amorphous In-Zn oxide (In:Zn = 2:1), O atom (bonded to 2 In and 2 Zn; 3.42 Å from the defect) at an O vacancy holding two H (charge +2; as one H on metal and a hydroxyl; the missing O was bonded to 1 In and 2 Zn; nearest metals Zn at 1.7 Å, In at 2.1 Å, Zn at 2.5 Å, In at 3.4 Å and In at 3.5 Å) by LAK on r²SCAN geometries (remark: such values missed their lab check; a learned potential made the glass; the sign means little, as η is near 1) => quadrupole coupling C_Q of ¹⁷O 3.16 MHz